Computed values

At the r²SCAN+D4 level, ordered GeTe0.8S0.2 (space group R3m) shows a conduction-band density of states effective mass of 0.94 m0, a minimum energy separation to the next conduction band for states near the CBM of 0.26 eV, an electron effective mass in the lightest direction of 0.11 m0, a heaviest principal electron mass of 0.36 m0, an energy separation to the next conduction band at the CBM of 0.46 eV and a hole DOS mass of 1.84 m0.

According to DFT (r2SCAN), Mn3As2 (space group Pn-3m) has a conduction-band density of states effective mass of 2.29 m0, an electron effective mass in the lightest direction of 1.04 m0, a heaviest principal electron mass of 1.04 m0, an energy separation to the next conduction band at the CBM of 0.55 eV, a hole DOS mass of 7.05 m0 and a hole effective mass in the lightest direction of 1.34 m0.

At the DFT (r2SCAN) level, Ca2Fe2N3 (space group C2/m) shows a conduction-band density of states effective mass of 3.89 m0, an electron effective mass in the lightest direction of 1.29 m0, a heaviest principal electron mass of 4.27 m0, an energy separation to the next conduction band at the CBM of 0.36 eV, a hole DOS mass of 1.65 m0 and a hole effective mass in the lightest direction of 1.01 m0.

According to DFT (r2SCAN), rock-salt manganese selenide has a conduction-band density of states effective mass of 2.54 m0, an electron effective mass in the lightest direction of 1.19 m0, a heaviest principal electron mass of 1.19 m0, an energy separation to the next conduction band at the CBM of 0.37 eV, a hole DOS mass of 0.82 m0 and a hole effective mass in the lightest direction of 0.38 m0.

According to DFT (r2SCAN), MoTe3SeI (space group P-1) has a conduction-band density of states effective mass of 0.93 m0, an electron effective mass in the lightest direction of 0.21 m0, a heaviest principal electron mass of 1.20 m0, an energy separation to the next conduction band at the CBM of 0.90 eV, a hole DOS mass of 2.11 m0 and a hole effective mass in the lightest direction of 0.79 m0.

According to DFT (r2SCAN), AgP8I (space group P-1) has a conduction-band density of states effective mass of 0.52 m0, an electron effective mass in the lightest direction of 0.24 m0, a heaviest principal electron mass of 1.46 m0, an energy separation to the next conduction band at the CBM of 0.42 eV, a hole DOS mass of 2.38 m0 and a hole effective mass in the lightest direction of 0.20 m0.

According to r²SCAN+rVV10, Ge3As2Te6 (space group R-3m) has a conduction-band density of states effective mass of 0.75 m0, an electron effective mass in the lightest direction of 0.09 m0, a heaviest principal electron mass of 0.45 m0, an energy separation to the next conduction band at the CBM of 0.28 eV, a hole DOS mass of 0.28 m0 and a hole effective mass in the lightest direction of 0.14 m0.

According to r²SCAN+rVV10, InSiHS (space group P2_1/m) has a conduction-band density of states effective mass of 1.13 m0, an electron effective mass in the lightest direction of 0.22 m0, a heaviest principal electron mass of 1.60 m0, an energy separation to the next conduction band at the CBM of 1.23 eV, a hole DOS mass of 3.48 m0 and a hole effective mass in the lightest direction of 0.77 m0.

At the DFT (r2SCAN) level, Bi2OS2 (space group P4/nmm) shows a conduction-band density of states effective mass of 1.50 m0, an electron effective mass in the lightest direction of 0.17 m0, a heaviest principal electron mass of 24.61 m0, an energy separation to the next conduction band at the CBM of 0.16 eV, a hole DOS mass of 1.25 m0 and a hole effective mass in the lightest direction of 0.16 m0.

At the r²SCAN+rVV10 level, RbFeSeS (space group Immm) shows a conduction-band density of states effective mass of 8.26 m0, an electron effective mass in the lightest direction of 3.17 m0, a heaviest principal electron mass of 37.33 m0, an energy separation to the next conduction band at the CBM of 0.13 eV, a hole DOS mass of 2.00 m0 and a hole effective mass in the lightest direction of 0.47 m0.

At the r²SCAN+U level, Tl2NiMnO6 (space group R-3) shows a conduction-band density of states effective mass of 0.22 m0, a minimum energy separation to the next conduction band for states near the CBM of 1.31 eV, an electron effective mass in the lightest direction of 0.33 m0, a heaviest principal electron mass of 0.38 m0, an energy separation to the next conduction band at the CBM of 1.40 eV and a hole DOS mass of 2.59 m0.

According to DFT (r2SCAN), K3TlF4 (space group Pm-3m) has a conduction-band density of states effective mass of 2.05 m0, an electron effective mass in the lightest direction of 0.74 m0, a heaviest principal electron mass of 0.74 m0, an energy separation to the next conduction band at the CBM of 1.57 eV, a hole DOS mass of 0.59 m0 and a hole effective mass in the lightest direction of 0.61 m0.

At the r²SCAN+rVV10 level, KCrSnS4 (space group Pm) shows a conduction-band density of states effective mass of 0.88 m0, an electron effective mass in the lightest direction of 0.40 m0, a heaviest principal electron mass of 3.39 m0, an energy separation to the next conduction band at the CBM of 1.15 eV, a hole DOS mass of 3.55 m0 and a hole effective mass in the lightest direction of 0.44 m0.

According to r²SCAN+rVV10, KCuMnSe2 (space group I-4m2) has a conduction-band density of states effective mass of 0.32 m0, an electron effective mass in the lightest direction of 0.33 m0, a heaviest principal electron mass of 0.36 m0, an energy separation to the next conduction band at the CBM of 0.36 eV, a hole DOS mass of 2.56 m0 and a hole effective mass in the lightest direction of 0.71 m0.

According to DFT (r2SCAN), BaO (barium oxide) (space group P6_3/mmc) has a conduction-band density of states effective mass of 0.43 m0, an electron effective mass in the lightest direction of 0.38 m0, a heaviest principal electron mass of 0.58 m0, an energy separation to the next conduction band at the CBM of 2.63 eV, a hole DOS mass of 3.87 m0 and a hole effective mass in the lightest direction of 1.14 m0. Measurements on BaO (phase not stated) find an electron mass of 0.59 m_e (600 K, Hall mobility).

At the r²SCAN+rVV10 level, KGeP (space group R3m) shows a conduction-band density of states effective mass of 1.27 m0, an electron effective mass in the lightest direction of 0.26 m0, a heaviest principal electron mass of 0.78 m0, an energy separation to the next conduction band at the CBM of 1.59 eV, a hole DOS mass of 1.17 m0 and a hole effective mass in the lightest direction of 0.16 m0.

According to DFT (r2SCAN), AgCuGa2Se4 (space group I-4) has a conduction-band density of states effective mass of 0.09 m0, an electron effective mass in the lightest direction of 0.09 m0, a heaviest principal electron mass of 0.10 m0, an energy separation to the next conduction band at the CBM of 1.90 eV, a hole DOS mass of 0.84 m0 and a hole effective mass in the lightest direction of 0.48 m0.

According to DFT (r2SCAN), CaMg4Sb2Te2 (space group R-3m) has a conduction-band density of states effective mass of 1.52 m0, a r2SCAN electron effective mass mn* (minimum over directions) of 0.31 m0, a r2SCAN electron effective mass along the heaviest direction of 0.89 m0, an energy separation to the next conduction band at the CBM of 0.38 eV, a hole DOS mass of 2.23 m0 and a hole effective mass in the lightest direction of 0.72 m0.

At the r²SCAN+rVV10 level, ThRhBi (space group F-43m) shows a conduction-band density of states effective mass of 0.67 m0, an electron effective mass in the lightest direction of 0.28 m0, a heaviest principal electron mass of 0.28 m0, an energy separation to the next conduction band at the CBM of 0.56 eV, a hole DOS mass of 1.02 m0 and a hole effective mass in the lightest direction of 0.34 m0.

At the r²SCAN+rVV10 level, Te3Cl2 (tritellurium dichloride) (space group P2_1/c) shows a conduction-band density of states effective mass of 2.84 m0, an electron effective mass in the lightest direction of 1.08 m0, a heaviest principal electron mass of 2.56 m0, an energy separation to the next conduction band at the CBM of 0.19 eV, a hole DOS mass of 3.35 m0 and a hole effective mass in the lightest direction of 0.87 m0.

At the r²SCAN+D4 level, WMo2Se6 (space group P3m1) shows a conduction-band density of states effective mass of 2.96 m0, a minimum energy separation to the next conduction band for states near the CBM of 0.00 eV, an electron effective mass in the lightest direction of 0.68 m0, a heaviest principal electron mass of 1.06 m0, an energy separation to the next conduction band at the CBM of 0.44 eV and a hole DOS mass of 0.99 m0.

According to r²SCAN+rVV10, ZnIn2SeS2 (space group P3m1) has a conduction-band density of states effective mass of 0.15 m0, an electron effective mass in the lightest direction of 0.12 m0, a heaviest principal electron mass of 0.18 m0, an energy separation to the next conduction band at the CBM of 1.54 eV, a hole DOS mass of 2.26 m0 and a hole effective mass in the lightest direction of 0.47 m0.

At the r²SCAN+rVV10 level, RbCaI3 (space group Pnma) shows a conduction-band density of states effective mass of 1.00 m0, an electron effective mass in the lightest direction of 0.39 m0, a heaviest principal electron mass of 3.65 m0, an energy separation to the next conduction band at the CBM of 0.09 eV, a hole DOS mass of 1.39 m0 and a hole effective mass in the lightest direction of 0.83 m0.

According to DFT (r2SCAN), Ba2ZnO2Te (space group P4/mmm) has a conduction-band density of states effective mass of 0.26 m0, an electron effective mass in the lightest direction of 0.18 m0, a heaviest principal electron mass of 0.32 m0, an energy separation to the next conduction band at the CBM of 2.41 eV, a hole DOS mass of 2.82 m0 and a hole effective mass in the lightest direction of 0.50 m0.

At the DFT (r2SCAN) level, Sr5Mg6Hg4P10 (space group C2/m) shows a conduction-band density of states effective mass of 1.02 m0, an electron effective mass in the lightest direction of 0.33 m0, a heaviest principal electron mass of 1.06 m0, an energy separation to the next conduction band at the CBM of 0.47 eV, a hole DOS mass of 0.84 m0 and a hole effective mass in the lightest direction of 0.38 m0.

According to r²SCAN+rVV10, Cs2TlBiBr6 (space group Fm-3m) has a conduction-band density of states effective mass of 0.92 m0, an electron effective mass in the lightest direction of 0.29 m0, a heaviest principal electron mass of 0.29 m0, an energy separation to the next conduction band at the CBM of 0.00 eV, a hole DOS mass of 0.15 m0 and a hole effective mass in the lightest direction of 0.16 m0.

According to r²SCAN+rVV10, B4SeS3 (space group R-3m) has a conduction-band density of states effective mass of 2.20 m0, an electron effective mass in the lightest direction of 0.39 m0, a heaviest principal electron mass of 0.76 m0, an energy separation to the next conduction band at the CBM of 0.42 eV, a hole DOS mass of 0.89 m0 and a hole effective mass in the lightest direction of 0.26 m0.

At the DFT (r2SCAN) level, CaSnO3 (calcium stannate) (space group R3c) shows a conduction-band density of states effective mass of 0.40 m0, an electron effective mass in the lightest direction of 0.35 m0, a heaviest principal electron mass of 0.44 m0, an energy separation to the next conduction band at the CBM of 3.43 eV, a hole DOS mass of 5.18 m0 and a hole effective mass in the lightest direction of 2.22 m0.

At the DFT (r2SCAN) level, CsGeAs3O6 (space group R3) shows a conduction-band density of states effective mass of 5.96 m0, an electron effective mass in the lightest direction of 1.74 m0, a heaviest principal electron mass of 1.94 m0, an energy separation to the next conduction band at the CBM of 0.32 eV, a hole DOS mass of 2.53 m0 and a hole effective mass in the lightest direction of 0.66 m0.

According to DFT (r2SCAN), FeCr2Se4 (space group C2/m) has a conduction-band density of states effective mass of 11.84 m0, an electron effective mass in the lightest direction of 5.28 m0, a heaviest principal electron mass of 33.35 m0, an energy separation to the next conduction band at the CBM of 0.19 eV, a hole DOS mass of 3.39 m0 and a hole effective mass in the lightest direction of 1.16 m0.

According to DFT (r2SCAN), cubic double perovskite Sr2CdWO6 (space group Fm-3m) has a conduction-band density of states effective mass of 5.05 m0, an electron effective mass in the lightest direction of 2.29 m0, a heaviest principal electron mass of 2.29 m0, an energy separation to the next conduction band at the CBM of 0.94 eV, a hole DOS mass of 7.92 m0 and a hole effective mass in the lightest direction of 0.72 m0.

At the DFT (r2SCAN) level, Zn2P2Se6 (zinc phosphorus triselenide) (space group C2/m) shows a conduction-band density of states effective mass of 0.27 m0, an electron effective mass in the lightest direction of 0.18 m0, a heaviest principal electron mass of 0.65 m0, an energy separation to the next conduction band at the CBM of 0.85 eV, a hole DOS mass of 1.27 m0 and a hole effective mass in the lightest direction of 0.43 m0.